When tetragonal SrAuCuGe2 in I-4m2, #119 is calculated with HSE06, the calculated bandgap is 0.00 eV.
When Sb_Se (site 3 of 4) in monoclinic Hf2ZrSnSe8 in P2/m, #10 (1 in 16) is calculated with HSE06+D3(BJ) (remark: doubtful: it includes the strain energy of another functional's geometry), the ΔE_sub is 2.00 eV.
We ran HSE06 on FrCs3CuBr3 in Amm2 and found that its V/N is 51.4 Å^3/atom.
When Bi_Se (site 1 of 3) in monoclinic CdHg4Se3Te2 in C2, #5 (1 in 9) is calculated with r2SCAN, the lattice parameter a is 6.385 Å, the b lattice parameter is 31.72 Å, the c-axis lattice parameter is 4.510 Å, the average distance from the dopant site to its 4 nearest neighbors is 2.815 Å and the ΔV_atom/V_atom is 1.669 %.